With DFT-r2SCAN, we obtain for PdLuGe (Imm2, no. 44) an elastic stiffness constant C44 of 43.9 GPa, an elastic stiffness constant C55 of 61.0 GPa and an elastic stiffness constant C66 of 44.3 GPa.
Calculations on Rb2IrBr4F2 (I4/mmm) with r2SCAN+rVV10 yield an E_form of -1.51 eV/atom.
With DFT-HSE06, we obtain for PdCoCa2O5 (Cmc2_1, no. 36) a calculated direct band gap of 1.41 eV.
With DFT-r2SCAN, we obtain for Al3ZnPd2Hf3 (P-62m, no. 189) an electric field gradient Vzz at Al of -1.52 ×10²¹ V/m², an asymmetry parameter of the electric field gradient at Al of 0.35, a size of the Al NMR quadrupolar coupling CQ of 5.38 MHz and a highest NQR transition frequency for Al of 1.58 MHz.
With DFT-HSE06, we obtain for Ba2PO3N (Pnma) a calculated direct band gap of 4.95 eV and a calculated band gap with SOC of 4.95 eV.
Calculations on Sn4Al3AgBa2 (P-4m2, no. 115) with DFT-r2SCAN yield an absorptive part ε2 of the interband dielectric function averaged from 800 to 2500 nm of 19.
With DFT-r2SCAN, we obtain for Fe2TlS2 (Cmcm, no. 63) a modulus of rigidity of 21.6 GPa, a Young's modulus of 56.3 GPa, a Poisson ratio (ν) of 0.30, a volumetric mass density of 6.43 g cm⁻³, a bulk modulus B of 46.1 GPa and a universal anisotropy factor AU of 0.54.
Calculations on Sn2MnY6 (P-62m, no. 189) with DFT-r2SCAN yield a magnetic moment per atom of 0.00 Bohr magnetons per atom.
Calculations on TiHfCa2O6 (P2_1/c, no. 14) with DFT-r2SCAN yield a calculated direct band gap of 3.46 eV and a calculated band gap with SOC of 3.44 eV.
With DFT-r2SCAN, we obtain for AlCu3Mg2 (P6_3/mmc, no. 194) a real part of the dielectric constant at a wavelength of 633 nm of -6.7 and an imaginary part of the dielectric function at 633 nm of 25.
Calculations on EuMnFeCmO6 (F-43m) with r2SCAN+U yield a μ_Eu of -6.59 Bohr magnetons, a μ_Mn of 2.66 Bohr magnetons, a μ_Fe of 3.79 Bohr magnetons, a Cm magnetic moment of 6.70 Bohr magnetons and a μ_O of 0.10 Bohr magnetons.
With DFT-r2SCAN, we obtain for Au9BaSb2 (R-3m, no. 166) an imaginary part of the interband dielectric function at 3 eV of 9.8 and an imaginary part of the interband dielectric function at 5 eV of 5.1.